Calculations on Bi2BaAs [No. 12] with GAM (remark: doubtful: it includes the strain energy of another functional's geometry) yield a ΔE_mix vs. C2/m BaAs3 and C2/m BaBi3 of 71.90 meV per atom.